Computed values

Pb3Ge3Si2 (space group Pmm2, #25)
functional: PET-OMat-S (machine-learned potential)
shear modulus (VRH average): 12.77 GPa
polycrystalline Young's modulus (Hill): 34.82 GPa
Poisson's ratio (Voigt–Reuss–Hill average): 0.363
longitudinal wave speed c_L in a polycrystal: 3.076 km s⁻¹
transverse sound velocity v_t of the polycrystalline aggregate: 1.425 km s⁻¹
θ_D from elastic constants: 154.6 K

Ga6PAs5 (space group C222, #21)
functional: GFN1-xTB (tight binding)
shear modulus (VRH average): 30.38 GPa
polycrystalline Young's modulus (Hill): 77.63 GPa
Poisson's ratio (Voigt–Reuss–Hill average): 0.278
Vickers hardness predicted by an empirical model: 4.588 GPa
longitudinal wave speed c_L in a polycrystal: 4.534 km s⁻¹
transverse sound velocity v_t of the polycrystalline aggregate: 2.516 km s⁻¹

Hf2CO (space group I41/amd, #141)
functional: SevenNet-l3i5 (machine-learned potential)
shear modulus (VRH average): 110.8 GPa
polycrystalline Young's modulus (Hill): 291.3 GPa
elastic constant C11: 509.6 GPa
elastic constant C12: 188.4 GPa
elastic constant C13: 137.0 GPa
elastic constant C33: 429.3 GPa

Hg3MgSeTe3 (space group Amm2, #38)
functional: PET-OMat-S (machine-learned potential)
shear modulus (VRH average): 12.80 GPa
polycrystalline Young's modulus (Hill): 34.17 GPa
max. Γ phonon freq. (computed cell): 247.6 cm-1
Poisson's ratio (Voigt–Reuss–Hill average): 0.335
longitudinal wave speed c_L in a polycrystal: 2.817 km s⁻¹
transverse sound velocity v_t of the polycrystalline aggregate: 1.403 km s⁻¹

BiAlCu (space group P63mc, #186)
functional: PET-OMAD-S (machine-learned potential)
shear modulus (VRH average): 17.53 GPa
polycrystalline Young's modulus (Hill): 47.89 GPa
elastic constant C11: 94.36 GPa
elastic constant C12: 47.44 GPa
elastic constant C13: 41.33 GPa
elastic constant C33: 87.63 GPa

perovskite AlSc3N
functional: PET-OMAD-S (machine-learned potential)
shear modulus (VRH average): 83.62 GPa
polycrystalline Young's modulus (Hill): 199.4 GPa
elastic constant C11: 218.2 GPa
elastic constant C12: 52.95 GPa
elastic constant C44: 84.29 GPa
Poisson's ratio (Voigt–Reuss–Hill average): 0.192
experiment: Young's modulus = 249 GPa (cubic)

MgP2 (space group Pna21, #33)
functional: PET-OMAD-S (machine-learned potential)
shear modulus (VRH average): 22.57 GPa
polycrystalline Young's modulus (Hill): 59.41 GPa
Poisson's ratio (Voigt–Reuss–Hill average): 0.317
longitudinal wave speed c_L in a polycrystal: 6.359 km s⁻¹
transverse sound velocity v_t of the polycrystalline aggregate: 3.295 km s⁻¹
θ_D from elastic constants: 386.3 K

PdMoNb2 (space group P4/mmm, #123)
functional: PET-MAD-S 1.6 (machine-learned potential)
shear modulus (VRH average): 57.19 GPa
polycrystalline Young's modulus (Hill): 155.4 GPa
elastic constant C11: 262.1 GPa
elastic constant C12: 157.4 GPa
elastic constant C13: 145.4 GPa
elastic constant C33: 235.3 GPa

BiGaO3 (space group Cm)
functional: DFT-LDA
remark: doubtful: the cell is unstable against strain in DFT
shear modulus (VRH average): 43.99 GPa
polycrystalline Young's modulus (Hill): 118.0 GPa
Poisson's ratio (Voigt–Reuss–Hill average): 0.342
longitudinal wave speed c_L in a polycrystal: 4.595 km s⁻¹
transverse sound velocity v_t of the polycrystalline aggregate: 2.254 km s⁻¹
θ_D from elastic constants: 324.5 K

LaTlSTe (space group R3m, #160)
functional: PET-MAD-S 1.6 (machine-learned potential)
shear modulus (VRH average): 13.42 GPa
polycrystalline Young's modulus (Hill): 34.30 GPa
elastic constant C11: 56.40 GPa
elastic constant C12: 21.14 GPa
elastic constant C13: 15.30 GPa
elastic constant C33: 29.40 GPa

PdInCu (space group P21/m, #11)
functional: MACE-MPA-0 (machine-learned potential)
shear modulus (VRH average): 31.20 GPa
polycrystalline Young's modulus (Hill): 85.84 GPa
Poisson's ratio (Voigt–Reuss–Hill average): 0.376
longitudinal wave speed c_L in a polycrystal: 3.997 km s⁻¹
transverse sound velocity v_t of the polycrystalline aggregate: 1.784 km s⁻¹
θ_D from elastic constants: 237.4 K

Cs2SeI4 (space group I4/mmm, #139)
functional: DFT (PBEsol)
shear modulus (VRH average): 4.63 GPa
polycrystalline Young's modulus (Hill): 11.59 GPa
elastic constant C11: 12.68 GPa
elastic constant C12: 4.21 GPa
elastic constant C13: 5.60 GPa

InLiS (space group Cmcm, #63)
functional: PET-MAD-S 1.6 (machine-learned potential)
shear modulus (VRH average): 20.44 GPa
polycrystalline Young's modulus (Hill): 51.65 GPa
Poisson's ratio (Voigt–Reuss–Hill average): 0.263
longitudinal wave speed c_L in a polycrystal: 4.111 km s⁻¹
transverse sound velocity v_t of the polycrystalline aggregate: 2.330 km s⁻¹
θ_D from elastic constants: 272.8 K

NbZr3CN3 (space group Pmm2)
functional: DFT (PBEsol)
shear modulus (VRH average): 170.2 GPa
polycrystalline Young's modulus (Hill): 423.1 GPa
Poisson's ratio (Voigt–Reuss–Hill average): 0.243
longitudinal wave speed c_L in a polycrystal: 8.178 km s⁻¹
transverse sound velocity v_t of the polycrystalline aggregate: 4.768 km s⁻¹
θ_D from elastic constants: 694.4 K

Li2RbPBr6 (space group R-3, #148)
functional: PET-OMAD-S (machine-learned potential)
shear modulus (VRH average): 7.37 GPa
polycrystalline Young's modulus (Hill): 18.72 GPa
elastic constant C11: 32.37 GPa
elastic constant C12: 9.72 GPa
elastic constant C13: 5.79 GPa
elastic constant C33: 19.79 GPa

VCs2OF5 (space group I4mm, #107)
functional: DFT (PBEsol)
shear modulus (VRH average): 6.21 GPa
polycrystalline Young's modulus (Hill): 16.55 GPa
elastic constant C11: 25.24 GPa
elastic constant C12: 12.41 GPa
elastic constant C13: 12.43 GPa

CoAgCuBr4 (space group I-4, #82)
functional: SevenNet-0 (machine-learned potential)
shear modulus (VRH average): 5.20 GPa
polycrystalline Young's modulus (Hill): 14.18 GPa
max. Γ phonon freq. (computed cell): 202.4 cm-1
mixing energy relative to Cu2CoBr4 and Ag2CoBr4 in the I-42m structure: 1.280 meV/atom
Poisson's ratio (Voigt–Reuss–Hill average): 0.364
longitudinal wave speed c_L in a polycrystal: 2.336 km s⁻¹

SnGaZn2Au4La2 (space group C222, #21)
functional: MACE-MPA-0 (machine-learned potential)
shear modulus (VRH average): 14.41 GPa
polycrystalline Young's modulus (Hill): 40.74 GPa
max. Γ phonon freq. (computed cell): 169.5 cm-1
mixing energy relative to LaAu2ZnGa and LaAu2ZnSn in the I-4m2 structure: -2.274 meV/atom
Poisson's ratio (Voigt–Reuss–Hill average): 0.414
longitudinal wave speed c_L in a polycrystal: 3.077 km s⁻¹

InZnAgBa (space group R3m, #160)
functional: PET-OMAD-S (machine-learned potential)
shear modulus (VRH average): 17.08 GPa
polycrystalline Young's modulus (Hill): 44.73 GPa
elastic constant C11: 79.71 GPa
elastic constant C12: 34.00 GPa
elastic constant C13: 21.09 GPa
elastic constant C33: 52.69 GPa

Zr6IrPd (space group I4/mmm)
functional: PET-OMat-S (machine-learned potential)
shear modulus (VRH average): 45.11 GPa
polycrystalline Young's modulus (Hill): 119.7 GPa
elastic constant C11: 176.6 GPa
elastic constant C12: 89.66 GPa
elastic constant C13: 90.43 GPa
elastic constant C33: 145.5 GPa

SnAg2MgS4 (space group P-42m, #111)
functional: PET-OMAD-S (machine-learned potential)
shear modulus (VRH average): 18.24 GPa
polycrystalline Young's modulus (Hill): 49.51 GPa
elastic constant C11: 72.04 GPa
elastic constant C12: 50.28 GPa
elastic constant C13: 50.29 GPa
elastic constant C33: 72.88 GPa

Nb5TaN3 (space group Cm, #8)
functional: PET-OMat-S (machine-learned potential)
shear modulus (VRH average): 103.2 GPa
polycrystalline Young's modulus (Hill): 271.6 GPa
Poisson's ratio (Voigt–Reuss–Hill average): 0.315
longitudinal wave speed c_L in a polycrystal: 6.438 km s⁻¹
transverse sound velocity v_t of the polycrystalline aggregate: 3.344 km s⁻¹
θ_D from elastic constants: 465.2 K

Ca3La3Al2GaSi3 (space group C2)
functional: PET-OMat-S (machine-learned potential)
shear modulus (VRH average): 30.60 GPa
polycrystalline Young's modulus (Hill): 76.60 GPa
max. Γ phonon freq. (computed cell): 323.0 cm-1
mixing energy relative to CaLaGaSi and CaLaAlSi in the Amm2 structure: 0.218 meV/atom
Poisson's ratio (Voigt–Reuss–Hill average): 0.252
longitudinal wave speed c_L in a polycrystal: 4.873 km s⁻¹

AlGaB2N4 (space group Amm2, #38)
functional: PET-OMat-S (machine-learned potential)
shear modulus (VRH average): 170.4 GPa
polycrystalline Young's modulus (Hill): 415.9 GPa
Poisson's ratio (Voigt–Reuss–Hill average): 0.220
Vickers hardness predicted by an empirical model: 25.74 GPa
longitudinal wave speed c_L in a polycrystal: 10.49 km s⁻¹
transverse sound velocity v_t of the polycrystalline aggregate: 6.285 km s⁻¹

CsN3 (space group R-3m)
functional: PET-MAD-S 1.6 (machine-learned potential)
shear modulus (VRH average): 2.23 GPa
polycrystalline Young's modulus (Hill): 6.29 GPa
elastic constant C11: 15.84 GPa
elastic constant C12: 5.87 GPa
elastic constant C13: 12.02 GPa
elastic constant C33: 26.57 GPa

Ca3SeO6 (space group R-3, #148)
functional: PBE0
shear modulus (VRH average): 61.37 GPa
polycrystalline Young's modulus (Hill): 158.0 GPa
elastic constant C11: 230.7 GPa
elastic constant C12: 83.89 GPa
elastic constant C13: 64.76 GPa
elastic constant C33: 227.2 GPa

NbMg2O3 (space group C2/m, #12)
functional: CHGNet 0.3.0 (machine-learned potential)
shear modulus (VRH average): 38.65 GPa
polycrystalline Young's modulus (Hill): 108.9 GPa
max. Γ phonon freq. (computed cell): 552.8 cm-1
Poisson's ratio (Voigt–Reuss–Hill average): 0.409
longitudinal wave speed c_L in a polycrystal: 6.969 km s⁻¹
transverse sound velocity v_t of the polycrystalline aggregate: 2.734 km s⁻¹

VCr3S6 (space group R-3)
functional: MACE-MPA-0 (machine-learned potential)
remark: not the ground state
shear modulus (VRH average): 45.16 GPa
polycrystalline Young's modulus (Hill): 109.7 GPa
elastic constant C11: 136.3 GPa
elastic constant C12: 46.66 GPa
elastic constant C13: 30.43 GPa
elastic constant C33: 98.86 GPa

AlGa2InSb4 (space group Pmm2, #25)
functional: DFT (PBEsol)
shear modulus (VRH average): 27.25 GPa
polycrystalline Young's modulus (Hill): 69.16 GPa
Poisson's ratio (Voigt–Reuss–Hill average): 0.269
Vickers hardness predicted by an empirical model: 4.115 GPa
longitudinal wave speed c_L in a polycrystal: 4.036 km s⁻¹

TiPtCu4 (space group F-43m)
functional: EAM (force field)
shear modulus (VRH average): 66.56 GPa
polycrystalline Young's modulus (Hill): 176.1 GPa
elastic constant C11: 238.7 GPa
elastic constant C12: 129.4 GPa
elastic constant C44: 75.95 GPa
Poisson's ratio (Voigt–Reuss–Hill average): 0.323

VW7 (space group P4/mmm)
functional: PET-OMAD-S (machine-learned potential)
shear modulus (VRH average): 113.1 GPa
polycrystalline Young's modulus (Hill): 299.2 GPa
elastic constant C11: 433.9 GPa
elastic constant C12: 198.6 GPa
elastic constant C13: 208.3 GPa
elastic constant C33: 429.1 GPa

Al3InP3Sb (space group Pmm2)
functional: DFT (PBEsol)
shear modulus (VRH average): 37.02 GPa
polycrystalline Young's modulus (Hill): 94.76 GPa
max. Γ phonon freq. (computed cell): 434.4 cm-1
mixing energy relative to In4P3Sb and Al4P3Sb in the Pmm2 structure: 7.645 meV/atom
Poisson's ratio (Voigt–Reuss–Hill average): 0.280
Vickers hardness predicted by an empirical model: 5.590 GPa